crystal & system & method & remark & reaction energy of the conversion [eV] \\
\hline
clean rutile TiO$_{2}$(110) surface & reaction Ti* + SiBr4(g) → [1 Si in Ti's place]* + TiBr4(g) at a top Ti atom (originally bonded to 5 O), 1.15 nm^2 surface supercell & RPBE//r2SCAN+rVV10 & not checked against measurements; sensitive to the slab's thickness & -0.57 \\
clean (111) surface of bixbyite Sc$_{2}$O$_{3}$ & reaction Sc* + WCl6(g) → [1 W in Sc's place, with 3 Cl adsorbed]* + ScCl3(g) at a top Sc atom (originally bonded to 5 O), 1.67 nm^2 surface supercell & rev-vdW-DF2//r2SCAN+rVV10 & not checked against measurements & -4.69 \\
NiO(100) at zero adsorbate coverage & reaction Ni* + ZrCl4(g) → [1 Zr in Ni's place, with 2 Cl adsorbed]* + NiCl2(g) at a top Ni atom (originally bonded to 5 O), 1.38 nm^2 surface supercell & rev-vdW-DF2//r2SCAN+rVV10 & not checked against measurements & -1.62 \\
bare CaO(100) & reaction Ca* + HfCl4(g) → [1 Hf in Ca's place, with 2 Cl adsorbed]* + CaCl2(g) at a top Ca atom (originally bonded to 5 O), 1.37 nm² cell & HSE06-D3(BJ)//r2SCAN+rVV10 & not checked against measurements & -2.59 \\